Computed values

* HfN on 2.4 nm HfO2 and 0.5 nm SiO2, oxygen plane with 3 C: PBEsol interface line-up with HSE06 oxide band edges effective WF 4.44 eV